Si-doped 2H-MoS2 (P63/mmc) with 2.08% of S sites substituted (7.7×10²⁰ cm⁻³), bulk layered crystal, periodic array of neutral dopants, at the undoped r2SCAN+rVV10 lattice, site symmetry 3m by r²SCAN+rVV10 (remark: not checked against measurements) -> average first-shell distance around silicon 2.417 Å, off-site displacement of the silicon atom 0.01 Å, mean NN distance dNN of the replaced atom (undoped host) 2.405 Å